DFT results

| compound | symmetry | case | functional | remark | result |
|---|---|---|---|---|---|
| CaTl2Si2 | P4mm | -0.5% biaxial strain in the (110) plane | DFT (PBE) | - | calculated band gap 0.00 eV |
| LiPdIn2 | Fm-3m | - | PET-MAD-S 1.6 (machine-learned potential) | without LO-TO splitting | highest zone-center phonon 310 cm-1 |